First-principles data

Sc4O (scandium oxide) (No. 221) / DFT-PBE / magnetic moment 0.32 μB/atom
KNiCoF6 (potassium nickel cobalt fluoride) (No. 66) / r2SCAN+U / density 3.73 g/cm³ / energy above competing phases 37 meV/atom
Pa-Ag compound PaAg2 (No. 166) / optB86b-vdW / volume 20.4 Å³/atom
Rb2AgCuF6 (rubidium silver copper fluoride) (No. 123) / DFT (r2SCAN) / density 4.98 g/cm³ / cohesive energy 3.59 eV/atom / states at Fermi level 0.096 per eV per atom
rutile TiO2 (No. 136) / hybrid DFT (HSE06) / calculated band gap 3.38 eV [experiment: band gap = 3.03 eV (rutile, bulk)]
U5N4S (No. 166) / DFT (r2SCAN) (remark: the magnetic order is undecided) / magnetic moment 0.25 μB/atom
Li3GdSb2 (lithium gadolinium antimonide) (No. 164) / DFT (r2SCAN) / largest atomic moment 7.07 μB / magnetisation 0.00 T / lead of parallel spins over the best other order -1 meV per magnetic atom
Cs3Sb2Br9 (No. 164) / r2SCAN+rVV10 / magnetic moment 0.00 μB/atom
Rb2Ta2O3F6 (No. 164) / hybrid DFT (HSE06) / calculated band gap 5.55 eV
EuPd2AuP (P4/nmm) / DFT (r2SCAN) / density 10.40 g/cm³ / energy above competing phases 29 meV/atom / cohesive energy 4.26 eV/atom / states at Fermi level 0.65 per eV per atom
Al3MoO6 (aluminum molybdenum oxide) (No. 146) / r2SCAN+U / magnetic moment 0.00 μB/atom
La-Sm-Mg-Cu compound La5Sm3Mg2Cu2 (No. 216) / DFT (r2SCAN) (remark: 4f moments left out; the magnetic order is undecided) / magnetic moment 0.06 μB/atom